Q: What does PBEsol give for PbGa₂CdAs₄ in I-42m, No. 121?
A: The formation energy is -0.10 eV per atom.

Q: What does HSE06 give for LiMoOsAl in F-43m (-1.2% biaxial strain in the (001) plane)?
A: The volume is 13.4 Å³ per atom.

As measured, unstrained BaTe (Fm-3m) has a refractive index of 2.44 (at 589 nm). As measured, unstrained BaTe (rock-salt, Fm-3m) has an electronic permittivity of 5.66.
Task: estimate the PBEsol result for B2 barium telluride ((001) in-plane biaxial strain of -0.5%) (remark: doubtful).
Answer: mean electronic relative permittivity 9.419 and long-wavelength refractive index (mean over directions) 3.069

When CdGa2Se4 (I-4) is measured, the band gap is 2.43 eV (single crystal, photoelectric measurements).
Task: estimate the GW (G₀W₀@r2SCAN) result for cadmium gallium selenide in P-42m, No. 111.
Answer: calculated band gap 2.25 eV

Task: estimate the MACE-MPA-0 (machine-learned potential) result for Zn₂BeSeTe₂ in P6₃mc, No. 186.
Answer: volume 25.4 Å³ per atom

Q: What does PET-OMat-S (machine-learned potential) give for MoZrN in P4/nmm, No. 129?
A: The formation energy is -1.17 eV per atom.

Task: estimate the r2SCAN result for AuInS2 in R-3m (+2% uniaxial strain along [0001]).
Answer: mean transverse strain -0.873 %

Task: estimate the PBEsol result for Pt₅PdGe₃ in Amm2, No. 38 (remark: doubtful: the cell and its end members may not have kept one structure).
Answer: energy of mixing from Pt2Ge and Pd2Ge in the P-62m structure -15.32 meV/atom

Task: estimate the HSE06 result for AuPAs in P3m1, No. 156 (remark: doubtful).
Answer: mean Fermi velocity 9.851 10⁵ m/s

Q: What does PBEsol give for In₃BNSb₃ in R3m, No. 160?
A: The bulk modulus is 55 GPa.

Task: estimate the r2SCAN result for MgCd3O4 in P-43m.
Answer: calculated band gap 0.86 eV

Task: estimate the r2SCAN result for AlPbCsCl₆ in P312, No. 149.
Answer: volume 34.8 Å³ per atom